B substituting for C in Hf2ZnC [P63/mmc] (1 in 8) was studied in r2SCAN, where its length of lattice vector a equals 3.267 Å, its c equals 14.23 Å, its average distance from the impurity site to the 6 nearest atoms equals 2.303 Å and its atomic volume change ΔΩ/Ω_0 equals 0.784 %.

rhombohedral SrMo8C9 [R3m] (short dopant–dopant distance) was studied in r2SCAN, where its length of lattice vector a equals 8.991 Å, its c equals 17.04 Å and its minimum distance between the two strontium atoms equals 2.689 Å.

Within HSE06, tetragonal Cs2CdGeTe4 [I-42m] is found to have a length of lattice vector a of 9.244 Å, a c of 7.470 Å, a density of 5.001 g/cm3, an average nearest-neighbor distance ⟨d_NN⟩ of 2.926 Å and a minimum interatomic distance of 2.610 Å.

Within r2SCAN, a silver-on-platinum substitution (Ag_Pt) (next to 4 Mg and 8 Pt) in orthorhombic MgPt3 [Cmmm] (8.33% Ag doping) is found to have a length of lattice vector a of 5.651 Å, a lattice parameter b of 7.634 Å, a c of 2.856 Å, an average distance from the impurity site to the 12 nearest atoms of 2.811 Å and an atomic volume change ΔΩ/Ω_0 of 1.004 %.

Within r2SCAN, tetragonal CsRbMg2Bi2 [P4mm] is found to have a length of lattice vector a of 5.007 Å and a c of 8.987 Å.

Within r2SCAN, an arsenic-on-tin substitution (As_Sn) in tetragonal ordered Ta0.5Nb0.5Sn2 [I4/mcm] (1 out of 16) is found to have a length of lattice vector a of 6.861 Å, a c of 11.38 Å, an average distance from the impurity site to the 13 nearest atoms of 3.276 Å and an atomic volume change ΔΩ/Ω_0 of -1.406 %.

As measured, Hf5NiSb3 (P63/mcm) has a = 8.469, c = 5.715 Å (Hf5Sn3Cu type). hexagonal Hf5NiSb3 [P63/mcm] was studied in r2SCAN, where its length of lattice vector a equals 8.531 Å and its c equals 5.699 Å.

A molybdenum-on-phosphorus substitution (Mo_P) in orthorhombic Ag3PS4 [Pmn21] (1 out of 4) was studied in r2SCAN, where its length of lattice vector a equals 7.702 Å, its lattice parameter b equals 6.859 Å, its c equals 6.622 Å, its average distance from the impurity site to the 4 nearest atoms equals 2.248 Å and its atomic volume change ΔΩ/Ω_0 equals 1.848 %.

Within r2SCAN, a strontium-on-calcium substitution (Sr_Ca) in monoclinic CaTiF6 [C2/m] (1 out of 4) (remark: doubtful: the cells may differ in a second way, such as a distortion that only some of them made, so their differences needn't come from the stated change) is found to have a length of lattice vector a of 9.839 Å, a lattice parameter b of 5.841 Å, a c of 5.620 Å, an average distance from the impurity site to the 6 nearest atoms of 2.391 Å and an atomic volume change ΔΩ/Ω_0 of -5.425 %.

Within PBEsol, orthorhombic La5Ru2Ga [Fmmm] is found to have a length of lattice vector a of 11.01 Å, a lattice parameter b of 11.02 Å and a c of 13.80 Å.

Within r2SCAN, Mo substituting for Nb in Ba2LaNbO6 [R-3] (1 in 4) is found to have a length of lattice vector a of 6.153 Å, a c of 14.74 Å, an average distance from the impurity site to the 6 nearest atoms of 1.984 Å and an atomic volume change ΔΩ/Ω_0 of -0.384 %.

orthorhombic Ca2Zn3Ge [Pmc21] was studied in r2SCAN, where its length of lattice vector a equals 4.398 Å, its lattice parameter b equals 7.740 Å, its c equals 7.207 Å, its density equals 4.723 g/cm3, its average nearest-neighbor distance ⟨d_NN⟩ equals 2.738 Å and its minimum interatomic distance equals 2.564 Å.

Sb substituting for S (site 1 of 6) in NbWMoS6 [P3m1] (1 in 24) was studied in r2SCAN+D3(BJ), where its length of lattice vector a equals 3.204 Å, its c equals 18.74 Å, its average distance from the impurity site to the 3 nearest atoms equals 2.919 Å and its atomic volume change ΔΩ/Ω_0 equals 1.503 %.

Within PBEsol, a nickel-on-aluminum substitution (Ni_Al) (12-fold site) in monoclinic NpAl4 [C2/c] (1 out of 24) (remark: not the ground state) is found to have a length of lattice vector a of 7.457 Å, a lattice parameter b of 13.62 Å, a c of 4.398 Å, an average distance from the impurity site to the 12 nearest atoms of 2.945 Å and an atomic volume change ΔΩ/Ω_0 of -1.125 %.

In the lab, GeBi4Te7 (P-3m1) shows a = 4.352 Å (hexagonal). GeBi4Te7 [P-3m1] was studied in r2SCAN+rVV10, where its length of lattice vector a equals 4.367 Å and its c equals 24.27 Å.

hexagonal V2TaMoS8 [P-6m2] was studied in rVV10, where its length of lattice vector a equals 3.257 Å and its c equals 24.40 Å.

An iridium-on-platinum substitution (Ir_Pt) (site 5 of 6) in monoclinic Pt6Pd4Si5 [C2] (1 out of 12) was studied in r2SCAN, where its length of lattice vector a equals 5.701 Å, its lattice parameter b equals 28.22 Å, its c equals 4.031 Å, its average distance from the impurity site to the 4 nearest atoms equals 2.407 Å and its atomic volume change ΔΩ/Ω_0 equals -0.540 %.

Within r2SCAN, rhombohedral CdZn6Se7 [R3m] is found to have a length of lattice vector a of 4.045 Å and a c of 69.79 Å.

Within HSE06, Fe substituting for Si in high-pressure clinoenstatite (MgSiO3) [C2/c] (25% Fe) is found to have a length of lattice vector a of 9.513 Å, a lattice parameter b of 8.828 Å, a c of 5.073 Å, an average distance from the impurity site to the 4 nearest atoms of 1.785 Å and an atomic volume change ΔΩ/Ω_0 of 2.223 %.

Within r2SCAN, a potassium-on-strontium substitution (K_Sr) in rhombohedral SrMgPdZn [R3m] (1 out of 13) is found to have a length of lattice vector a of 4.570 Å, a c of 16.35 Å, an average distance from the impurity site to the 14 nearest atoms of 3.635 Å and an atomic volume change ΔΩ/Ω_0 of 0.659 %.

N substituting for C (next to 4 Si) in TiSi4C5 [Imm2] (1 in 25) was studied in r2SCAN, where its length of lattice vector a equals 3.108 Å, its lattice parameter b equals 15.80 Å, its c equals 4.406 Å, its average distance from the impurity site to the 4 nearest atoms equals 1.922 Å and its atomic volume change ΔΩ/Ω_0 equals -0.482 %.

Within PBEsol, a barium-on-strontium substitution (Ba_Sr) in rhombohedral SrTiO3 [R-3c] (1 out of 8) is found to have a length of lattice vector a of 5.518 Å, a c of 13.50 Å, an average distance from the impurity site to the 12 nearest atoms of 2.792 Å and an atomic volume change ΔΩ/Ω_0 of 0.907 %.

Within HSE06, a silicon-on-aluminum substitution (Si_Al) in tetragonal CuAlI4 [I-4] (1 out of 5) (remark: doubtful) is found to have a length of lattice vector a of 6.541 Å and an atomic volume change ΔΩ/Ω_0 of 0.442 %.

Within r2SCAN+rVV10, a lutetium-on-tellurium substitution (Lu_Te) (next to 3 As) in trigonal Ge2As2Te5 [P-3m1] (20% Lu doping) is found to have a length of lattice vector a of 4.087 Å, a c of 16.55 Å, an average distance from the impurity site to the 3 nearest atoms of 2.733 Å and an atomic volume change ΔΩ/Ω_0 of -2.994 %.